Compound & Space group & System & Theory & Work function Φ [eV] \\
\hline
L12 Ag3Au (111) & - & slab thickness = 4.8 Å & GGA-PBE & 4.83 \\
Al3Cu3Ru4 (100) & No. 12 & slab thickness = 14.5 Å & GGA-PBEsol & 4.08 \\